Calculations on Ga_Au in Au2Pd3Sn2 (C2/m) (1 of 8 replaced) with HSE yield a substitutional energy of -0.4 eV.
With PBEsol+DMFT, we obtain for CuMn4GaSe8 (I-4m2) a max. long-lived d moment (PM state) of 3.691 μB and a largest instantaneous d-shell magnetic moment of 3.853 μB.
Calculations on Ag2AlBO4 (I-4) with MACE-MPA-0 (machine-learned potential) yield a G_Hill of 40.74 GPa, a Hill-averaged Young's modulus of 111.0 GPa, an elastic stiffness c11 of 202.7 GPa, an elastic stiffness c12 of 97.88 GPa, an elastic stiffness c13 of 113.0 GPa and an elastic stiffness c33 of 156.2 GPa.
With GGA-PBEsol, we obtain for Ag2AuSn (Cmcm) a ΔHf of 0.0 eV atom⁻¹.